Simulation summary

Task: estimate the DFT-HSE06 result for Zn substituting for Mg (site 1 of 2) in Mg3Pt12Ag in P4/mmm (1 in 6).
Answer: D(E) averaged from about 0.4 eV below to about 0.4 eV above E$_F$ 0.608 states/eV per atom

Task: estimate the r2SCAN+rVV10 result for Hf$_7$ZrC$_3$N$_5$ in P3m1, trigonal.
Answer: D(E) averaged from about 0.4 eV below to about 0.4 eV above E$_F$ 0.250 states/eV per atom

Q: What does DFT-r2SCAN give for Cr$_5$Ir in P4/mmm, tetragonal (remark: doubtful)?
A: The D(E) averaged from about 0.4 eV below to about 0.4 eV above E$_F$ is 0.656 states/eV per atom, the spin polarisation near the Fermi level is 76.25 % and the largest on-site spin moment is 2.632 μ_B.

Task: estimate the DFT-HSE06 result for a neutral Se vacancy in uranium oxyselenide in P4/nmm, tetragonal (supercell size: 24 atoms) (remark: doubtful).
Answer: D(E) averaged from about 0.4 eV below to about 0.4 eV above E$_F$ 0.135 states/eV per atom and spin polarisation near the Fermi level 96.56 %

Task: estimate the DFT-HSE06 result for a neutral Si vacancy (site 2 of 2) in TiMoSi2C4 in P3m1 (32-atom cell).
Answer: D(E) averaged from about 0.4 eV below to about 0.4 eV above E$_F$ 0.171 states/eV per atom

Q: What does HSE03 give for a Fe atom occupying a vanadium lattice site in VMoRu in P4/nmm, tetragonal (1 in every 8 substituted)?
A: The D(E) averaged from about 0.4 eV below to about 0.4 eV above E$_F$ is 0.548 states/eV per atom, the spin polarisation near the Fermi level is 8.73 %, the total magnetization of the cell is 4.162 μ_B and the largest on-site spin moment is 3.477 μ_B.

Task: estimate the EV93 result for a neutral Zn-on-Pd antisite in Pd2NiZn in P4/mmm (32-atom cell).
Answer: D(E) averaged from about 0.4 eV below to about 0.4 eV above E$_F$ 0.891 states/eV per atom

Q: What does DFT-HSE06 give for an Ag atom occupying a Pt lattice site in RuPt$_2$Al$_4$ in R-3m, rhombohedral (1 in every 8 substituted) (remark: doubtful)?
A: The D(E) averaged from about 0.4 eV below to about 0.4 eV above E$_F$ is 0.177 states/eV per atom.

Task: estimate the DFT-r2SCAN result for a neutral Ni-on-Fe antisite (next to 2 Co, 4 Fe, 5 Ni and 1 Pd) in Fe6Co2PdNi3 in P2/m (24-atom cell).
Answer: D(E) averaged from about 0.4 eV below to about 0.4 eV above E$_F$ 0.733 states/eV per atom, spin polarisation near the Fermi level -63.18 %, total magnetization of the cell 43.03 μ_B and largest on-site spin moment 2.959 μ_B

Q: What does DFT-r2SCAN give for a Pb atom occupying a Sn lattice site (next to 8 In and 4 Sn) in In$_4$Sn$_5$ in I4/mmm, tetragonal (1 in every 15 substituted) (remark: doubtful)?
A: The D(E) averaged from about 0.4 eV below to about 0.4 eV above E$_F$ is 0.446 states/eV per atom.

Q: What does DFT-r2SCAN give for a neutral native Mg interstitial in BaMgAu in P31m, trigonal (supercell size: 27 atoms)?
A: The D(E) averaged from about 0.4 eV below to about 0.4 eV above E$_F$ is 0.588 states/eV per atom.

Q: What does DFT-HSE06 give for Ti$_5$TaSb$_2$ in P-4m2, tetragonal?
A: The D(E) averaged from about 0.4 eV below to about 0.4 eV above E$_F$ is 1.093 states/eV per atom.